Computed values

TaPd14Cu [P4/mmm] by r²SCAN => unscreened free-electron (Drude) plasma energy 4.26 eV, lowest principal unscreened plasma frequency 3.74 eV, lowest bulk plasmon energy 8.19 eV, −Re(ε)/Im(ε) at a wavelength of 633 nm 0.51, αs (opaque sample) 31 %, visible transmittance T_vis at a film thickness of 10 nm 20 %
titanium copper carbide Ti₄CuC₂ [Cmcm] by r²SCAN => unscreened free-electron (Drude) plasma energy 2.79 eV, lowest principal unscreened plasma frequency 1.93 eV, lowest bulk plasmon energy 16.40 eV, αs (opaque sample) 48 %, visible transmittance T_vis at a film thickness of 10 nm 32 %, width of the photon-energy range with hyperbolic dispersion 0.00 eV